DFT results

When C_O point defect in a-Al2O3 sandwiched by Mo(110) contacts (interface 1, electrode-side interfacial plane, coordination 1 Al + 3 Mo, 8.9×10^13 cm^-2) is calculated with HSE (remark: one site in one model; the defect moves or rebonds away from this site), the Bader charge of the C atom is -1.45 e.
We ran r2SCAN+rVV10 on 4H-SiC(0001), with one H on each top Si atom, after adsorbing 1.0 HCl per nm² (0.98 nm² cell) (remark: a rebuilt layer, which a real surface needn't reach; on the hexagonally stacked one of this polytype's two terraces) and found that its mean Bader charge before the modification (surface Si bonded to 1 Cl of the added atoms) is 2.87 e, its mean Bader charge after the modification (surface Si bonded to 1 Cl of the added atoms) is 2.92 e, its mean length of the intact back bonds to C before the modification (surface Si bonded to 1 Cl of the added atoms) is 1.879 Å and its mean length of the intact back bonds to C after the modification (surface Si bonded to 1 Cl of the added atoms) is 1.867 Å.
We ran r²SCAN on nitrogen incorporated in place of oxygen in an amorphous oxide of In, Ga and Zn in the atomic ratio 1:3:2 (first shell of the O site before the defect is introduced: Ga at 1.84 Å, Zn at 1.89 Å, In at 2.16 Å) (remark: a learned potential made the glass; not checked against measurements, and a related check on crystals missed; the RPA puts such levels lower in energy; one site in one model; may include the glass's own relaxation) and found that its transition level below conduction band (+1/-1) is 0.87 eV.
We ran LAK on r2SCAN geometries on H-doped ZnO (P63mc, 2.08% of O sites substituted, 8.8×10²⁰ cm⁻³) (without spin-orbit coupling, r2SCAN cell size and shape kept as before doping, periodically spaced neutral dopants, local point group 3m) (remark: not checked against measurements; another form is close in energy, and other methods may prefer it) and found that its number of free electrons per dopant is 1.
When gaseous Ru(CO)(PF3) (name: carbonyl(trifluorophosphine)ruthenium) is calculated with binary-encounter-Bethe (BEB) theory on Hartree-Fock orbitals with an ωB97M-V threshold (remark: not checked against measurements; Hartree-Fock's electronic state may differ from DFT's; a ground state's spin is unsure), the total electron-impact ionization cross section at 8 eV is 0.0809 Å², the total electron-impact ionization cross section at 10 eV is 0.472 Å², the total electron-impact ionization cross section at 12 eV is 1.24 Å², the total electron-impact ionization cross section at 15 eV is 2.40 Å², the total electron-impact ionization cross section at 20 eV is 4.39 Å² and the total electron-impact ionization cross section at 30 eV is 8.31 Å².
When CH3CH2CHC* → CH3CHCHC* + H* on the Si-terminated Mo3Si(110) surface is calculated with rev-vdW-DF2 (remark: not checked against measurements), the reaction energy (each species adsorbed separately) is 0.23 eV.
We ran r2SCAN+rVV10 on a substrate-free Hf0.5Zr0.5O2 film 6 cation layers thick, cut parallel to the (-111) plane of the monoclinic P21/c crystal (Hf and Zr in alternate planes, bare, doped with 1 La for Hf and 1 interstitial H per 44 Å² cell, dopants in the second cation layer) (remark: not checked against measurements; the k-mesh can miss a band edge) and found that its ionisation energy (face near the dopants) is 7.08 eV, its ionisation energy (far face) is 6.51 eV, its electron affinity (face near the dopants) is 3.45 eV, its electron affinity (far face) is 2.88 eV and its theoretical band gap (counting any surface states) is 3.63 eV.
We ran scalar-relativistic LDA on a pair of neutral Ni and Os atoms in vacuum (lowest state identified, atoms colliding head-on, vs. initial relative kinetic energy) (remark: not checked against measurements; lacks spin-orbit coupling, which matters here) and found that its distance of closest approach (at 1 eV) is 1.620 Å, its distance of closest approach (at 3 eV) is 1.567 Å, its distance of closest approach (at 10 eV) is 1.445 Å, its distance of closest approach (at 30 eV) is 1.277 Å and its distance of closest approach (at 100 eV) is 1.060 Å.